## 4H-carborundum, Mg-P pair (Mg_Si–P_Si), 4H structure, charge state 0, defect point group C1
RPBE at r²SCAN's lattice results
bond length P-C (the shortest at the defect): 1.746 Å